Q: What does B3LYP-D4/C-PCM give for the reaction in which aqueous acid, as H3O⁺, hydrolyzes the Mo–N bond of a MoO2(OH)-NHMoO2OH cluster mimicking an oxidized molybdenum nitride surface (explicit solvation by 3 extra waters, 1 molar etchant, hydrolytic mechanism) (remark: this method missed its lab check; the metal has fewer neighbors than in many solids, so may react far more easily than its film; the metal may hold too few waters; ωB97M-V's barriers on metals are below measured ones; forms with a further bridge, which can be much lower, were left out)?
A: The increase in Gibbs energy at 25 °C across the pair of points setting the barrier in ωB97M-V is 15.0 kJ mol⁻¹.